NbMnNi4 (space group #12) by DFT (r2SCAN) → magnitude of the Mn quadrupole coupling constant 6.80 MHz, max. NQR freq. (Mn) 2.03 MHz
SrNiGe2 (space group #166) by DFT (r2SCAN) → magnitude of the Ni quadrupole coupling constant 4.43 MHz, max. NQR freq. (Ni) 2.21 MHz, EFG tensor eigenvalue V_zz for Ge 0.61 ×10²¹ V/m², Ge quadrupolar asymmetry parameter η_Q 0.00, magnitude of the Ge quadrupole coupling constant 2.88 MHz, max. NQR freq. (Ge) 0.480 MHz
MnTaSe4 (space group P2/m) by r2SCAN+rVV10 → magnitude of the Ta quadrupole coupling constant 1131 MHz, max. NQR freq. (Ta) 235 MHz
LaCu10In (space group Pmmm) by DFT (r2SCAN) → magnitude of the In quadrupole coupling constant 229 MHz, max. NQR freq. (In) 38.1 MHz
CrN (space group #194) by DFT (r2SCAN) → magnitude of the N quadrupole coupling constant 0.330 MHz, max. NQR freq. (N) 0.271 MHz
Ti2TaZnC (space group P4/mmm) by DFT (r2SCAN) → magnitude of the Ta quadrupole coupling constant 5074 MHz, max. NQR freq. (Ta) 1087 MHz, EFG tensor eigenvalue V_zz for Zn 0.87 ×10²¹ V/m², Zn quadrupolar asymmetry parameter η_Q 0.00, magnitude of the Zn quadrupole coupling constant 2.57 MHz, max. NQR freq. (Zn) 0.772 MHz
LiCuTe (space group #129) by DFT (r2SCAN) → magnitude of the Cu quadrupole coupling constant 3.91 MHz, max. NQR freq. (Cu) 1.96 MHz, EFG tensor eigenvalue V_zz for Te 5.16 ×10²¹ V/m², Te quadrupolar asymmetry parameter η_Q 0.00
PtZn2In (space group #194) by DFT (r2SCAN) → magnitude of the In quadrupole coupling constant 591 MHz, max. NQR freq. (In) 98.4 MHz
Cs2Ag2TiS4 (space group #132) by r2SCAN+rVV10 → magnitude of the S quadrupole coupling constant 7.78 MHz, max. NQR freq. (S) 4.08 MHz
CsReBr4 (space group #61) by r2SCAN+rVV10 → magnitude of the Re quadrupole coupling constant 2006 MHz, max. NQR freq. (Re) 602 MHz
K2NaRhBr6 (space group #14) by r2SCAN+rVV10 → magnitude of the Na quadrupole coupling constant 0.215 MHz, max. NQR freq. (Na) 0.116 MHz, EFG tensor eigenvalue V_zz for Rh 0.64 ×10²¹ V/m², Rh quadrupolar asymmetry parameter η_Q 0.60
ZrPdIn5 (space group #123) by DFT (r2SCAN) → magnitude of the Pd quadrupole coupling constant 5.30 MHz, max. NQR freq. (Pd) 1.59 MHz
RbLiSe (space group #129) by r2SCAN+rVV10 → magnitude of the Li quadrupole coupling constant 0.074 MHz, max. NQR freq. (Li) 0.037 MHz, EFG tensor eigenvalue V_zz for Se 1.14 ×10²¹ V/m², Se quadrupolar asymmetry parameter η_Q 0.00
NbVO4 (space group #14) by r2SCAN+U → magnitude of the V quadrupole coupling constant 9.25 MHz, max. NQR freq. (V) 1.97 MHz
brannerite-type CuV2O6 (space group #12) by DFT (r2SCAN) → magnitude of the V quadrupole coupling constant 6.15 MHz, max. NQR freq. (V) 1.30 MHz
CeNiAs (space group #187) by DFT (r2SCAN) → magnitude of the As quadrupole coupling constant 27.7 MHz, max. NQR freq. (As) 13.9 MHz
EuMgCd (space group P-62m) by DFT (r2SCAN) → magnitude of the Mg quadrupole coupling constant 1.53 MHz, max. NQR freq. (Mg) 0.432 MHz
InI (space group Cmcm) by r2SCAN+rVV10 → magnitude of the I quadrupole coupling constant 23.2 MHz, max. NQR freq. (I) 6.58 MHz
SbAsO4 (space group #11) by r2SCAN+rVV10 → magnitude of the As quadrupole coupling constant 43.5 MHz, max. NQR freq. (As) 22.2 MHz
SrZn2AlSn (space group #107) by DFT (r2SCAN) → magnitude of the Zn quadrupole coupling constant 9.83 MHz, max. NQR freq. (Zn) 2.88 MHz, EFG tensor eigenvalue V_zz for Al 0.43 ×10²¹ V/m², Al quadrupolar asymmetry parameter η_Q 0.00, magnitude of the Al quadrupole coupling constant 1.51 MHz, max. NQR freq. (Al) 0.452 MHz
ScZr2Ru5B2 (space group #127) by DFT (r2SCAN) → magnitude of the Zr quadrupole coupling constant 22.7 MHz, max. NQR freq. (Zr) 6.76 MHz, EFG tensor eigenvalue V_zz for B 0.16 ×10²¹ V/m², B quadrupolar asymmetry parameter η_Q 0.43, magnitude of the B quadrupole coupling constant 0.157 MHz, max. NQR freq. (B) 0.081 MHz
BiMgVO5 (space group P21/c) by DFT (r2SCAN) → magnitude of the Mg quadrupole coupling constant 3.54 MHz, max. NQR freq. (Mg) 0.991 MHz, EFG tensor eigenvalue V_zz for V 2.37 ×10²¹ V/m², V quadrupolar asymmetry parameter η_Q 0.49, magnitude of the V quadrupole coupling constant 2.97 MHz, max. NQR freq. (V) 0.621 MHz
CoB (space group #141) by DFT (r2SCAN) → magnitude of the B quadrupole coupling constant 0.092 MHz, max. NQR freq. (B) 0.049 MHz
MgCu2Zn2 (space group R-3m) by DFT (r2SCAN) → magnitude of the Cu quadrupole coupling constant 7.68 MHz, max. NQR freq. (Cu) 3.84 MHz, EFG tensor eigenvalue V_zz for Zn 0.79 ×10²¹ V/m², Zn quadrupolar asymmetry parameter η_Q 0.00, magnitude of the Zn quadrupole coupling constant 2.32 MHz, max. NQR freq. (Zn) 0.696 MHz